Simulation summary

β-Si3N4, gold interstitial defect, charge state +1 | r2SCAN + T-matrix (remark: not checked against measurements; the defect's scattering is probably a little low; a charged defect's resonance can depend on the cell's size; this method makes the pure crystal's conductivity far too high) | lowest phonon scattering resonance frequency (sharp or broad) from phase-shift analysis: 1.5 THz
3C-SiC, beryllium on the carbon site, relaxed off-site Be, interstitial–vacancy-like configuration, defect charge +4 | HSE06 (partly with r2SCAN force constants) + T-matrix (remark: not checked against measurements; the defect's scattering is probably a little low; a charged defect's resonance can depend on the cell's size; from a small supercell, whose images affect the defect strongly) | lowest phonon scattering resonance frequency (sharp or broad) from phase-shift analysis: 6.1 THz
diamond cubic Si [Fd-3m], Se on Si's site, neutral | HSE06 (partly with r2SCAN force constants) + T-matrix (remark: not checked against measurements; rough, as its electronic state depends on the k-points; the force constants are rough) | lowest phonon scattering resonance frequency (sharp or broad) from phase-shift analysis: 3.0 THz
MgO [Fm-3m], interstitial H, charge -1 | r2SCAN + T-matrix (remark: not checked against measurements; the defect's scattering is probably a little low; a charged defect's resonance can depend on the cell's size) | lowest phonon scattering resonance frequency (sharp or broad) from phase-shift analysis: 6.5 THz